First-principles data

compound & space group & system & method & ¹³C Fermi contact term a [MHz] & dipolar ¹³C hyperfine coupling constant T (A∥ = a$_{iso}$ + 2T) [MHz] & Voronoi spin population of the atom [electrons] \\
\hline
4H-SiC & P63mc & Cr on Si's site, 4H polytype, charge 0, spin 1, on the quasi-cubic site of Si, about C3v symmetry, nucleus: C with 4 Si at 1.88 to 1.89 Å, 3.64 Å from the atom with the most spin, mean of 6 alike & PBEsol on HSE06 geometries & 0.32 & 0.45 & 0.001 \\
C & Fd-3m & Al on C's site, charge 0, spin 1/2, about C3v symmetry, nucleus: C with 4 C at 1.52 to 1.56 Å, 4.17 Å from the atom with the most spin, mean of 3 alike & PBEsol on HSE06 geometries & 0.29 & 1.97 & 0.013 \\